DFT results

rVV10 run on ordered HgSe0.5Te0.5 (space group #115) finished: calculated energy gap between occupied and unoccupied states = 0.000 eV
mBEEF run on Pb3SnSe3Te (space group #38) finished: calculated energy gap between occupied and unoccupied states = 0.146 eV
DFT-HSE06 run on stannite Cu2HgSnTe4, In_Cu defect, 1 of 8 replaced finished: calculated energy gap between occupied and unoccupied states = 0.000 eV
DFT-PBEsol run on BaCu3O4 (space group #65), Li_Cu defect (site 1 of 2), 16.7% Li-doped finished: calculated energy gap between occupied and unoccupied states = 0.000 eV
AM05 run on Ba2CuBiO6 (space group #139), Zn_Cu defect, 1 of 4 replaced finished: calculated energy gap between occupied and unoccupied states = 0.000 eV
sX-LDA run on ordered In0.875Ga0.125As (space group #119) finished: calculated energy gap between occupied and unoccupied states = 0.060 eV
r2SCAN-L run on K2FeO6I (space group #225), neutral V_Fe defect, 40-site supercell (remark: not the ground state) finished: calculated energy gap between occupied and unoccupied states = 0.000 eV
DFT-PBEsol run on Tl2BiAsTe4 (space group #10), Sn_As defect, 1 of 4 replaced finished: calculated energy gap between occupied and unoccupied states = 0.000 eV
SOGGA run on In2Al5P2As5 (space group Cm), neutral As vacancy (site 4 of 5), 42-atom cell finished: calculated energy gap between occupied and unoccupied states = 0.000 eV
DFT-HSE06 run on Si8C7Ge (space group #216), neutral C_Si defect (4-fold site), 64-site supercell finished: calculated energy gap between occupied and unoccupied states = 0.000 eV
LAK run on Bi2InFeO6 (space group #146), neutral V_Bi defect (site 1 of 2), 30-site supercell finished: calculated energy gap between occupied and unoccupied states = 0.000 eV
rVV10 run on MgBi2O6 (space group #136) (remark: doubtful: the k-points may have missed a band edge, or a crossing of bands) finished: calculated energy gap between occupied and unoccupied states = 0.073 eV